Formula, Symmetry, Case, Theory, Remark, Result
the gas-phase dissociative electron attachment e⁻ + Sn(MeCp)2 → Sn(MeCp)⁻ (rearranged) + MeCp, -, -, ωB97M-V//ωB97X-D3(BJ), not checked against measurements, thermodynamic threshold energy at 0 K 1.91 eV
the transition state of the gas-phase oxidative addition IrCl(CO)3 + HI → IrHClI(CO)3, -, singlet path, ωB97X-D3(BJ), -, bond-breaking I···H distance 1.84 Å; bond order (Mayer) of the I–H bond undergoing cleavage 0.58; r(Ir–I) for the bond being formed 2.96 Å; Mayer bond order of the incipient Ir···I bond 0.33; r(Ir–H) for the bond being formed 1.70 Å; Mayer bond order of the incipient Ir···H bond 0.41
amorphous Ga-Zn oxide (Ga:Zn = 1:5), -, "Zn atom (bonded to 4 O; to 5 O without the defect; 2.03 Å from the defect) at an O vacancy holding one H (charge +1; as H on metal; the missing O was bonded to 4 Zn; nearest metals Zn at 1.9 Å, Zn at 2.0 Å, Zn at 2.0 Å, Zn at 2.4 Å and Zn at 3.1 Å)", r²SCAN, such values missed their lab check; a learned potential made the glass, QCC C_Q for Zn-67 -23.1 MHz; electric field gradient asymmetry parameter 0.70
"Si(OEt)4 adsorbed on W(110), with half a layer of O in threefold hollows (2×1)", -, "molecular adsorbate, areal density 0.88 nm⁻²", r2SCAN+rVV10, -, adsorption-induced deformation energy of the surface 0.16 eV; energy cost of distorting the adsorbate from its free geometry to its adsorbed geometry 0.40 eV; ΔE_int of the deformed adsorbate and slab -2.08 eV; nonlocal vdW term of the adsorption energy -1.10 eV
cubic boron monoarsenide, "F-43m, #216", Pd replacing B, DD-RSH-CAM, -, "shortest Pd–As bond length, q = 0 2.28 Å; distance of the Pd atom from the lattice site, charge 0 0.22 Å; shortest Pd–As bond length, q = -1 2.27 Å; distance of the Pd atom from the lattice site, charge -1 0.12 Å"
pentatitanium trisilicide, "P63/mcm, #193", "Mg replacing Si, Δμ_i ≤ 0 and vacancy E_f ≥ 0 as the only bounds on the rich limits, no limits from other compounds", PBEsol on r2SCAN geometries, not checked against measurements, "solution energy of Mg under Ti-rich conditions, relative to bulk Mg 1.50 eV; solution energy of Mg under Si-rich conditions, relative to bulk Mg 3.74 eV"
Os2Al3, "I4/mmm, #139", "O interstitial adjacent to an Al monovacancy, vacancy at the 2a Wyckoff position of Al", r²SCAN, "not checked against measurements; a lower pair with a displaced host atom isn't counted; only metastable, as the same atoms are lower as a pair", "ΔE_f relative to the most stable O site (Os-rich limit set by E_f = 0 for a native defect) 2.71 eV; ΔE_f relative to the most stable O site (Al-rich limit set by E_f = 0 for a native defect) 5.34 eV; formation energy above that of the most favorable O site, for chemical potentials at the middle of their allowed range 4.03 eV"
a-In–Ga–Zn–O with cation ratio In:Ga:Zn = 1:2:1, -, "Ga atom (bonded to 4 O at 1.83 to 1.90 Å), defect-free, melt-quenched sample 5", LAK on r2SCAN geometries, such values missed their lab check; a learned potential made the glass, ⁷¹Ga C_Q 12.5 MHz
interstitial diffusion of Cu along the (0001) twin boundary of WC-type TaN, -, -, r²SCAN, not checked against measurements, E_m along [11-20] 3.91 eV; E_m along [-1100] 3.91 eV
single palladium adatom at a close-packed step of V(110), -, -, GGA-PBEsol, the same calculation in r2SCAN+rVV10 missed its lab check on barriers, "diffusion barrier for hops on the terrace above the step 0.346 eV; activation energy for adatom hopping along the foot of the step 0.365 eV; step-down diffusion barrier via the hopping mechanism, relative to the upper-edge site 1.149 eV; Ehrlich–Schwoebel barrier for hopping (step-descent saddle energy minus terrace saddle energy) 0.929 eV; push-out barrier for step descent, from the upper edge 0.490 eV; ES barrier for descent by exchange, E_saddle(step) − E_saddle(terrace) 0.270 eV"
one F atom replacing one O atom in amorphous In-Zn oxide (In:Zn atomic ratio 5:1), -, "O site with Zn–O = 1.93 Å and In–O = 2.10, 2.14 Å before defect formation", DD-PBE0, a learned potential made the glass; not checked against measurements; one site in one model, "Fermi level, counted upwards from the conduction band minimum, at which the ion takes two electrons and parts into a neutral O vacancy and a distant ion (charge +1) 1.23 eV"
T-phase (P42/nmc) Hf0.5Zr0.5O2 (110) film with 6 layers of metal ions and vacuum on both sides, -, "Miller indices for a 3.6 × 3.6 × 5.2 Å cell, alternating Hf and Zr planes, 1 × (3 O → 2 N) per face per 26 Å² cell", HSE06 on r2SCAN+rVV10 geometries, this method missed its lab check; it may have no barrier to the lower form; only metastable; the k-mesh can miss a band edge, ionisation potential from the bulk valence band maximum at the higher-vacuum-level face 9.10 eV; depth of the bulk valence band maximum below the lower of the two surface vacuum levels 7.37 eV
a-In–Ga–Zn–O with cation ratio In:Ga:Zn = 1:4:1, -, "O atom (neighbours Ga at 1.82 Å (which has 4 O), In at 2.17 Å (6 O), Ga at 2.24 Å (5 O); 3.92 Å from the defect) at an O vacancy (charge +2; the missing O was bonded to 2 Ga and 1 Zn; nearest metals Ga at 2.2 Å, Zn at 2.5 Å, Ga at 2.9 Å, Ga at 3.0 Å and Ga at 3.2 Å)", LAK on r2SCAN geometries, such values missed their lab check; a learned potential made the glass; includes a lasting rearrangement of the glass, C_Q(¹⁷O) 4.35 MHz; electric field gradient asymmetry parameter 0.28
one F atom replacing one O atom in amorphous Ga-Zn oxide (Ga:Zn atomic ratio 5:1), -, "at an O site with original Ga–O bond lengths of 1.79, 1.88 and 1.91 Å, E_F at the CBM, referenced to ½F2 and ½O2", r²SCAN, a learned potential made the glass; not checked against measurements; one site in one model; it settled at another place or with other bonds, ΔE_f (charge +1) 0.18 eV
grain boundary diffusion of F along the Σ3(111)[1-10] symmetric tilt boundary of fcc Rh, -, -, r²SCAN, this method missed its lab check, "E_a along [1-10], with any defect formation energy included 2.31 eV; E_a along [11-2], with any defect formation energy included 2.31 eV; minimum activation energy over directions, referenced to bulk diffusion -0.15 eV; minimum Q_gb plus segregation energy, relative to lattice diffusion -0.31 eV"
niobium subnitride, "P-31m, #162", "F bound to the N vacancy, minimum-energy V_N site, F neighbors: 6 Nb", r2SCAN+rVV10 on rescaled r2SCAN geometries, not checked against measurements, "ZPE-uncorrected E_bind(F_i–vacancy) with attraction taken as positive 0.98 eV; E_b(F–vacancy) for interstitial F (positive = bound, incl. r²SCAN ZPE) 1.02 eV"
a-InZnO (In:Zn = 2:1), -, "O atom (bonded to 4 In; 3.53 Å from the defect) (the lower in coupling of 2 such) at interstitial H (charge +1; as a hydroxyl; nearest metals In at 2.6 Å, In at 2.7 Å, In at 2.8 Å, In at 2.9 Å and In at 3.0 Å)", r²SCAN, such values missed their lab check; a learned potential made the glass, C_Q(¹⁷O) 1.18 MHz; electric field gradient asymmetry parameter 0.40
the aqueous equilibrium [La(C2H3O2)(H2O)8]²⁺ + C2H3O2⁻ ⇌ [La(C2H3O2)2(H2O)5]⁺ + 3 H2O, -, "ligand, in any protonation state: acetate", ωB97M-V/C-PCM//B3LYP-D4 with no outer waters, the same calculation in ωB97M-V/SMD missed its lab check, log₁₀ K_bind (25 °C) 11.8
AlHI_ad → AlI_ad + H_ad on Al-terminated γ-TiAl (110), -, -, r2SCAN+rVV10//rev-vdW-DF2, "the same calculation in rev-vdW-DF2 missed its lab check; no saddle, as the path falls straight to the products; the slab's lower magnetic state isn't used", "barrier along the proposed path, relative to the adsorbed reactant 0.16 eV"
C on O's site near the interface of amorphous Al2O3 on β-Ga2O3(-201), -, 0.8 Å into the β-Ga2O3 from interface 1, HSE, one site in one model; a metastable level; the defect moves or rebonds away from this site; includes a wider rearrangement of the stack; this method missed its lab check, thermodynamic transition level ε(+6/+5) relative to the β-Ga2O3 VBM 3.29 eV
cubic gallium monophosphide, -, "Mg replacing Ga adjacent to a P monovacancy, charge 0, atom: Mg with 3 P at 2.49 to 2.51 Å, part of the defect", r2SCAN ΔSCF, "such values missed their lab check, which had only other elements; one k-point can split like atoms by about 0.3 eV; the frozen core may make Mg's shifts 10 to 20% too large", Mg 2p core-level binding energy shift relative to substitutional Mg on the Ga site in charge state -1 1.15 eV; initial-state Mg 2p binding-energy shift with respect to the Mg_Ga defect with charge -1 1.32 eV; final-state contribution to the Mg 2p core-level shift relative to Mg on the Ga site in charge state -1 -0.17 eV
tantalum trialuminide, "I4/mmm, #139", "D0₂₂, shear (110)/[1-10], all other stress components relaxed", r²SCAN, -, strain normal to the shear plane at 1.4% shear strain 0.0 %; strain normal to the shear plane at 3.5% shear strain 0.0 %; strain normal to the shear plane at 7% shear strain -0.1 %; strain normal to the shear plane at 10.5% shear strain -0.1 %; strain normal to the shear plane at 14% shear strain -0.2 %
interstitially incorporated In in amorphous Zr2Al2O7, -, average of the lowest-energy sites of the cells, r²SCAN, not checked against measurements; a learned potential made the glass; charge or spin leaves the guest in some cells, (1+/0) defect level above the top of the valence band 3.59 eV
gaseous Hf(OMe)3(OSiMe3), -, name: trimethoxo(trimethylsiloxo)hafnium, B2GP-PLYP-D3(BJ)//ωB97X-D3(BJ), not checked against measurements; the ion is at best metastable, adiabatic electron affinity (AEA) -0.67 eV; E(neutral) − E(anion) at the anion's equilibrium geometry 1.18 eV
Mn on the Si site at the (101) twin boundary in MnP-type NiSi, -, 1 solute atom per 1.01 nm², GGA-PBEsol, not checked against measurements; the fracture surfaces are metastable, "Rice-Wang embrittlement energy per solute atom, signed negative for embrittlers and positive for cohesion enhancers, solute at its lowest-energy site on either fracture surface 0.20 eV"
3C-carborundum, "F-43m, #216", "native C interstitial, 3C polytype, charge +1, D2 but nearly D2d symmetry, atom: the defect's C, with 1 C and 2 Si as neighbours", r²SCAN, -, highest single-atom vibrational wavenumber with all other atoms frozen 1166 cm⁻¹; second-highest vibrational wavenumber from the single-atom partial Hessian (all other atoms frozen) 816 cm⁻¹; single-atom vibrational frequency in the softest direction with all other atoms frozen 396 cm⁻¹
(110) face of bare copper, -, "ordered monolayer of the amine C8H19N (R-NH2 → RNH2*, R = octyl), areal density 4.46 nm⁻², 2-molecule supercell", optB88-vdW on rev-vdW-DF2 geometries, not checked against measurements; noisy by about 0.05 eV, surface work function prior to functionalisation 4.74 eV
zincblende cadmium(II) telluride, "F-43m, #216", "Sc replacing Cd, growth conditions chosen to minimise the dopant's formation energy, chemical potentials of -2.06 eV (Sc) and 0 eV (Cd) referenced to the elements", r2SCAN+rVV10 with HSE06 band edges, not checked against measurements, "E_f(q = +1, E_F = E_VBM) -0.25 eV; ΔH_f (E_F = E_VBM + E_g/2) 0.53 eV"
a-InGaO (In:Ga = 1:2), -, "O atom (neighbours Ga at 1.83 Å (which has 4 O), Ga at 1.85 Å (4 O), In at 2.53 Å (6 O); 2.79 Å from the defect) at an O vacancy (charge +2; the missing O was bonded to 1 In and 3 Ga; nearest metals Ga at 1.8 Å, Ga at 2.3 Å, In at 2.8 Å, Ga at 3.2 Å and Ga at 3.5 Å), 1 eV broadening, energies calibrated against the measured ZnO peak", LAK with a full core hole on r2SCAN geometries, not checked against measurements; a learned potential made the glass, "absolute height of the 1st of 2 peaks in the oxygen K-edge absorption spectrum 1.03 Mb; O K-edge XANES peak height (absolute cross section, 2nd of 2 peaks) 0.92 Mb"
the reaction CH3OH* → CH2OH* + H* on Ir(111) precovered with 1.9 (MeCp) per nm², -, 1.61 nm² cell, rev-vdW-DF2, this method missed its lab check on clean surfaces' barriers, "intrinsic activation energy of the surface step, from the adsorbed reactant 0.76 eV; activation energy of the reverse reaction from the separately adsorbed products 0.88 eV"
sapphire (aluminum(III) oxide), -, "Ga replacing Al, q = -2, with off-site relaxation of the gallium atom", r2SCAN + T-matrix, not checked against measurements; the defect's scattering is probably a little low; a charged defect's resonance can depend on the cell's size, "lowest frequency of resonant phonon scattering, identified from phase shifts, sharp or broad 3.3 THz"
ferroelectric orthorhombic hafnium(IV) oxide, -, "C replacing O adjacent to Zr replacing Hf, charge -1, spin 1/2, on the O site with 4 Hf at a mean 2.18 Å, about C1 symmetry, nucleus: Hf with 7 O at 2.04 to 2.25 Å, 4.22 Å from the atom with the most spin", DD-PBE0 on HSE06 geometries, this charge is never the stable one; the electron may be partly the host's own; the isotropic part lacks core polarization, A_iso(¹⁷⁷Hf) 9.91 MHz; ¹⁷⁷Hf anisotropic hyperfine parameter b (A∥ = a + 2b) 0.60 MHz